Calculations on Sn2Ba3 (space group P4_32_12, #96) with DFT-r2SCAN yield a shear modulus μ of 16 GPa and a Young's modulus of 41 GPa.
With DFT-r2SCAN, we obtain for PtCo4Mn3 (space group Amm2, #38) a shear modulus μ of 71 GPa and a Young's modulus of 185 GPa.
With DFT-PBEsol, we obtain for ZnCo (space group Pnma, #62) a shear modulus μ of 53 GPa and a Young's modulus of 144 GPa.
Calculations on In2SbAs (space group P3m1, #156) with r2SCAN+rVV10 yield a shear modulus μ of 24 GPa and a Young's modulus of 62 GPa.
With DFT-r2SCAN, we obtain for Mn20Al3C6 (space group Fm-3m) a shear modulus μ of 78 GPa and a Young's modulus of 192 GPa.
With DFT-r2SCAN, we obtain for Ti10NbW2MoN14 (space group P1) a shear modulus μ of 149 GPa and a Young's modulus of 384 GPa.
Calculations on Cs5Ge2TeS6 (space group C2/m, #12) with DFT-r2SCAN yield a shear modulus μ of 5 GPa and a Young's modulus of 14 GPa.
Calculations on ZnBe6C2N2 (space group R-3m, #166) with DFT-r2SCAN yield a shear modulus μ of 127 GPa and a Young's modulus of 317 GPa.